Within B3LYP-D4/C-PCM, the intermediate in the aqueous cleavage of the Si-N bond of Si(SiH3)(NH2)2-NHSiH3 (a cluster model of silicon-rich nitride) by OH⁻ (3 further explicit waters, etchant at 1 mol/L, associative path; at this point: adduct) is found to have an interatomic distance r(Si-N) for the bond to the departing group of 1.774 Å, a d(Si–O) of the new bond of 1.812 Å and an angle of the new bond relative to the bond to the leaving group of 90 degrees.
Within rev-vdW-DF2, a vacancy at a S site in free-standing monolayer puckered GeS (remark: such values missed their lab check) is found to have a (-/0) acceptor level above the valence band of 1.61 eV, a (-/0) acceptor level below the conduction band of 0.04 eV and a vacuum-aligned ε(0/-1) of -3.54 eV.
Within RPBE//rev-vdW-DF2, the bond scission step SiH$_{2}$N(C(CH$_{3}$)(NCH$_{3}$))(CH$_{3}$)* → SiHN(C(CH$_{3}$)(NCH$_{3}$))(CH$_{3}$)* + H* on the Si termination of CoSi$_{2}$(111) is found to have a barrier height from the adsorbed reactant to the transition state of 0.45 eV.
Interstitial Si in Dy2O3 (Ia-3) (in the growth that favours it most, with chemical potentials relative to the elements of 0 eV for Si) was studied in r2SCAN with HSE06 band edges (remark: a lower state may be missing; an unsure finite-size correction; the guest's 4f shell is frozen; not checked against measurements), where its E$_{f}$(q = +4, E$_{F}$ = E$_{VBM}$) equals -10.48 eV and its E$_{form}$ (E$_{F}$ at midgap) equals 0.42 eV.
Within DD-PBE0 on HSE06 geometries, an interstitial hydrogen atom adjacent to a gallium vacancy in zinc blende GaAs (charge -1, spin 1/2, about Cs symmetry, nucleus: As with 4 Ga at 2.45 to 2.47 Å, 4.15 Å from the atom with the most spin, mean of 2 alike) (remark: probably depends on the cell's size; the isotropic part lacks core polarization) is found to have an isotropic part of the ⁷⁵As hyperfine interaction of 4.50 MHz and a ⁷⁵As dipolar hyperfine coupling A$_{dip}$ (A∥ = A$_{iso}$ + 2A_dip) of 9.05 MHz.
strontium-doped tetragonal ZrO$_{2}$ (space group P42/nmc) with Sr on 3.12% of its cation sites and compensating vacancies on 1.56% of its O sites (on a (001) polar-phase template at -3% epitaxial strain, in its own energetically favored orientation, one Zr$_{31}$SrO$_{63}$ quasirandom configuration) was studied in DFT-PBEsol (remark: the same calculation in r2SCAN+rVV10 missed its lab check), where its ΔE vs. polar Pca21 film equals -10.3 meV per formula unit.
MoO(NH$_{2}$)(ad) → Mo(NH$_{2}$)(ad) + O(ad) on β-Mo$_{2}$N(001) (Mo/N-terminated) was studied in RPBE//rev-vdW-DF2 (remark: this method puts whole depositions too far uphill), where its reaction energy with each species adsorbed separately equals 1.68 eV.
The reaction O-H* + Hf(NEtMe)4 → O-Hf(NEtMe)3* + HNEtMe (Hf(NEtMe)4 = tetrakis(ethylmethylamido)hafnium) at a full inhibitor layer of trimethoxy(propyl)silane (bound by Si(nPr)(OMe)3 + H* → SiC5H13O2* + CH4O; 2.5 per nm²), less one molecule per cell, on amorphous HfO$_{2}$ with 6.7 OH/nm² (cell footprint 1.19 nm², gas pressure set to 10 Pa) was studied in transition-state theory on optB88-vdW//r2SCAN+rVV10 (remark: not checked against measurements; crowded by its periodic images; one patch of a glass that a learned potential made; with estimated vibrations), where its Arrhenius activation energy referenced to the adsorbed state at 250 °C equals 1.24 eV and its log10 of the rate constant from the adsorbed state in s⁻¹ at 250 °C equals -1.8.
Within ωB97M(2)//PBE0-D3(BJ), the gas-phase reaction Si(CH2Ph)F3 → SiF3 + CH2Ph is found to have a bond dissociation enthalpy at 298 K of 369.8 kJ/mol.
Within HSE06 on r2SCAN geometries, a Zn atom (neighbours O at 1.97, 2.00, 2.09, 2.10 and 2.12 Å; nearest metal Ga at 2.88 Å; 4.78 Å from the defect) at an O vacancy (charge +1; the missing O was bonded to 2 Ga and 1 Zn; nearest metals Ga at 1.9 Å, Zn at 2.2 Å, Ga at 2.9 Å, Ga at 3.0 Å and Ga at 3.6 Å) in amorphous Ga-Zn-O with Ga:Zn = 1:1 (remark: a learned potential made the glass; this form is never the stable one in HSE06) is found to have a s-channel spin population in the atom's projector augmented-wave sphere of 0.002 electrons, a p-electron spin moment of the atom within its PAW sphere of 0.002 electrons and a local d spin magnetization in the PAW sphere of 0.005 electrons.
Within HSE06 on r2SCAN geometries, a Zn atom (bonded to 4 O; 3.04 Å from the defect) at interstitial H (charge -1; as a hydroxyl; nearest metals Zn at 2.5 Å, In at 2.7 Å, In at 2.9 Å, Zn at 3.0 Å and In at 3.4 Å) in a-InGaZnO$_{4}$ at a low density of 5.24 g/cm³ (remark: such values missed their lab check; a learned potential made the glass; the structure isn't a minimum in HSE06; it may ionize in a larger cell; metals trap two of the electrons, and in HSE06 such forms are almost never as stable as charge +1) is found to have an electric quadrupole interaction constant C_Q(⁶⁷Zn) of 33.1 MHz.
CH$_{2}$C(C)O adsorbed on the Rh(211) surface was studied in optB88-vdW//rev-vdW-DF2 (remark: the same calculation in rev-vdW-DF2 missed its lab check), where its ΔE$_{form}$ with CH$_{4}$, H$_{2}$O and H$_{2}$ gases as the energy reference equals 2.83 eV.
Within DFT-PBEsol, fcc Al Σ3(111)[1$\bar{1}$0] symmetrical tilt grain boundary with Mg solute (A = 0.83 nm² per solute) (remark: the same calculation in r2SCAN missed its lab check) is found to have a segregation energy at the preferred site with respect to the substitutional position in bulk Al (negative = exothermic) of -0.03 eV.
atomic H coadsorbed with 5.8 preadsorbed CH$_{3}$C per nm² on Ir(111) (simulation cell of 1.03 nm² in the surface plane) was studied in rev-vdW-DF2, where its q$_{Bader}$(ads) equals -0.10 e, its change in surface work function after adsorption equals -0.01 eV and its upper end of the adsorbate's harmonic vibrational spectrum equals 2086 cm^-1.
An Al atom (in C2H5Al; bonded to 2 C, and to 2 O of the surface) of the adsorbed product of the step O-AlMe2* + H → O-AlMe(CH2)* + H2 (earlier: AlMe3 monomer binds at O-H and loses Me as CH4) on α-cristobalite SiO2(101) with 4.9 single silanols per nm² (coverage 0.61 per nm²) was studied in HSE06 ΔSCF on r2SCAN+rVV10 geometries (remark: not checked against measurements; the product may have lower forms), where its Al 2p3/2 core-level shift vs. Al bonded to 3 C in gas-phase Al(CH3)3 equals -0.08 eV.
Within r2SCAN-D4/SMD//B3LYP-D4 with no outer waters and a literature proton hydration energy, the aqueous-phase deprotonation step [Ti(OH)$_{3}$(H$_{2}$O)$_{3}$] → [Ti(OH)$_{4}$(H$_{2}$O)]⁻ + H$_{2}$O + H⁺ (remark: the same calculation in ωB97M-V/SMD missed its lab check; the method's mean absolute error on like measurements is 4.0 log units) is found to have a pK_a at 25 °C of 10.2.
SiH(NMe2)3 adsorbed on bare Pt(111) (molecularly adsorbed at 0.94 per nm²) was studied in vdW-DF2 (remark: the same calculation in r2SCAN+rVV10 missed its lab check; at best metastable, as a reacted form is lower in r2SCAN+rVV10), where its adsorption energy (negative if bound) equals -1.32 eV.
the gas-phase reaction Al(C2H5)2(CH3O) → AlH(C2H5)(CH3O) + C2H4 was studied in RPBE//PBE0-D3(BJ) (remark: the same calculation in ωB97M-V missed its lab check), where its enthalpy of reaction at 298 K equals 96.7 kJ/mol.
Within detailed balance with unit sticking on r2SCAN+rVV10//rev-vdW-DF2, AlHBr2 adsorbed on Al/Sc-terminated Al3Sc(111) (remark: the same calculation in rev-vdW-DF2 missed its lab check on binding energies; some starts fell apart, so it may be short-lived) is found to have a log10(k$_{des}$/s⁻¹) at 200 °C of -4.0, a log10(k$_{des}$/s⁻¹) at 300 °C of -0.5 and a log10(k$_{des}$/s⁻¹) at 400 °C of 1.9.
Within B3LYP-D4/C-PCM, the first activated complex formed as H$_{3}$PO$_{4}$ splits the aluminum–oxygen bond of Al(OH)F(H$_{2}$O)-OAl(OH)$_{2}$(H$_{2}$O) (a cluster mimicking Al$_{2}$O$_{3}$) in aqueous solution (3 further explicit waters, etchant at 1 mol/L, a path on which the metal first binds the new group; at this point: Al-O forms) is found to have an interatomic distance r(Al-O) for the bond to the departing group of 1.819 Å, an unsigned wavenumber of the imaginary mode of 130 cm^-1, an internuclear distance of the nascent Al–O bond of 2.519 Å and an entering group–reaction centre–leaving group angle of 71 degrees.
An O atom (neighbours Ga at 1.88 Å (which has 4 O), Ga at 1.90 Å (4 O), Zn at 1.96 Å (4 O); 3.41 Å from the defect) at an O vacancy holding one H (charge +1; as H on metal; the missing O was bonded to 1 In, 1 Ga and 2 Zn; nearest metals Ga at 1.8 Å, Zn at 1.9 Å, In at 2.4 Å, Zn at 2.6 Å and Ga at 3.6 Å) in amorphous oxide with a metal composition of In:Ga:Zn = 1:3:2 was studied in LAK on r2SCAN geometries (remark: such values missed their lab check; a learned potential made the glass), where its ¹⁷O quadrupolar coupling constant C_Q equals 3.50 MHz and its quadrupolar asymmetry parameter η$_{Q}$ equals 0.47.
the intermediate in the aqueous cleavage of the Ge-O bond of GeH(GeH3)2-OH (a cluster model of germanium) by H2O2 (keeping its O-O bond) (3 further explicit waters, etchant at 1 mol/L, associative path; at this point: adduct) was studied in B3LYP-D4/C-PCM, where its interatomic distance r(Ge-O) for the bond to the departing group equals 2.003 Å.
The reaction N-H* + Ru(EtCp)2 → N-Ru(EtCp)* + EtCpH (Ru(EtCp)2 = bis(ethylcyclopentadienyl)ruthenium) at a full inhibitor layer of trichloro(propyl)silane (bound by Si(nPr)Cl3 + H* → SiC3H7Cl2* + HCl; 2.6 per nm²), less one molecule per cell, on amorphous Si3N4 with 4.3 NH2 and 4.3 NH per nm² (1.16 nm² cell) was studied in HSE06-D3(BJ)//r2SCAN+rVV10 (remark: not checked against measurements; its edge-sharing tetrahedra may be unusually reactive; one patch of a glass that a learned potential made; the slab has a lower form), where its energy of the transition state with respect to the separated reactants equals 3.06 eV, its activation energy E$_{a}$ referenced to the adsorbed state equals 3.87 eV, its ΔE$_{TS}$ = E$_{TS}$(with inhibitor) − E$_{TS}$(without inhibitor), best site on each surface equals 1.39 eV, its reaction energy from the separated reactants to the adsorbed products equals 2.23 eV and its ΔE$_{rxn}$ (separated reactants → separated products) equals 2.29 eV.
Within LAK + Boltzmann transport with a constant mean free path, PdSn (No. 62) (r2SCAN-optimized geometry with lattice parameters b < a < c) (remark: not checked against measurements) is found to have an orbital contribution to the transverse MR ratio (3-axis avg., B·λ = 100 T·nm) of 1.6 %, an orbital contribution to the transverse MR ratio (3-axis avg., B·λ = 1000 T·nm) of 33 %, an orbital magnetoresistance with field parallel to current (average of three axes, B times mean free path = 100 T nm) of 0.48 % and an orbital magnetoresistance with field parallel to current (average of three axes, B times mean free path = 1000 T nm) of 10 %.